Simulation summary

crystal & case & method & remark & result \\
\hline
reaction Hf(CH3)(NH3)Cp2* → Hf(CH3)(NH2)Cp2* + H* on Hf/N-terminated HfN(100) & - & optB88-vdW//rev-vdW-DF2 & this method puts whole depositions too far uphill & ΔE of reaction with adsorbates at infinite separation -2.30 eV \\
GaSb & nitrogen substituting for antimony, charge q = 0, n$_{def}$ = 1×10²⁰ cm⁻³ & PBEsol (partly with r2SCAN force constants) + T-matrix and Boltzmann transport & the same calculation in r2SCAN missed its lab check; the host's gap nearly or wholly closes in this functional; sensitive to a small gap between the defect's levels & ⟨τ$_{ph}$-def⁻¹⟩ at 0.5 THz (IFC perturbation only) 0.014 ns⁻¹; ⟨τ$_{ph}$-def⁻¹⟩ at 1 THz (IFC perturbation only) 1.0 ns⁻¹; ⟨τ$_{ph}$-def⁻¹⟩ at 1.5 THz (IFC perturbation only) 36 ns⁻¹; ⟨τ$_{ph}$-def⁻¹⟩ at 2 THz (IFC perturbation only) 89 ns⁻¹; ⟨τ$_{ph}$-def⁻¹⟩ at 3 THz (IFC perturbation only) 7.8 ns⁻¹ \\
bare, unpassivated ($\bar{1}$11) surface of the monoclinic polymorph of HfO$_{2}$ & O atom (in C9H21O3Ti; bonded to C and Ti, and to Hf of the surface; one of 2 alike) of the adsorbed product of the step Ti(OiPr)4 → Ti(OiPr)3* + OiPr*, adsorption density 0.76 nm⁻² & r2SCAN ΔSCF on r2SCAN+rVV10 geometries & not checked against measurements; the product may have lower forms & O 1s core-level shift (CLS) vs. O bonded to C and Ti in gas-phase Ti(OiPr)4 0.57 eV; initial-state part of the O 1s shift (relative to O bonded to C and Ti in gaseous Ti(OiPr)4) 1.66 eV; final-state (screening) part of the O 1s shift (relative to O bonded to C and Ti in gaseous Ti(OiPr)4) -1.09 eV \\
α-PdCl2(110) & reaction Pd* + 2 Cl* + H2(g) → Pd vacancy + PdHCl(g) + HCl(g) at a top Pd atom (originally bonded to 4 Cl), 1.55 nm² cell & RPBE//r2SCAN+rVV10 & r2SCAN+rVV10 missed its lab check on which materials etch & energy of the overall reaction per atom removed 2.38 eV \\
CH2C(CH2)NH adsorbed on Al-terminated NiAl(100) & - & optB88-vdW//rev-vdW-DF2 & the same calculation in rev-vdW-DF2 missed its lab check & E$_{f}$ [CH$_{4}$(g)/NH$_{3}$(g)/H$_{2}$(g) reference] 0.72 eV \\
GeS$_{2}$ glass & reaction Ge-S + H2 → Ge-H + H-S of one molecule with one Ge-S bond, local geometry of one site selected for a low transition state: Ge–S 2.25 Å, Ge–S–Ge 104°, 4 S nearest neighbours at the attacked Ge, 2 Ge at the leaving S & r2SCAN on r2SCAN+rVV10 geometries & not checked against measurements; a learned potential made the glass; other bonds change too; the molecule is no longer intact at the start; includes a lasting rearrangement of the glass & energy of the pre-reaction complex relative to the gas-phase molecule and the bare glass -0.06 eV \\
Si(110) with all other surface sites terminated by H & reaction CH3* + H* → CH4(g) (recombinative desorption) at two top atoms that face each other across a trough (Si-CH3 and Ge-H), 1.25 nm² supercell & r2SCAN+rVV10 & - & zero-point correction to the activation barrier (from the start of the path) -0.07 eV; change in zero-point energy on reaction to the separated products 0.01 eV \\
N_O near the Al$_{2}$O$_{3}$/Al$_{0.25}$Ga$_{0.75}$N(0001) interface & 1.7 Å into the amorphous Al2O3 from interface 2, the N face, (000-1), of Al0.25Ga0.75N against Al2O3, at a site bonded to 3 Al, Fermi level at the VBM of Al0.25Ga0.75N, against N2 molecules and O2 molecules & r²SCAN & one site in one model; includes a wider rearrangement of the stack; not converged with the cell's size; not checked against measurements & defect formation energy in charge state +2 4.95 eV \\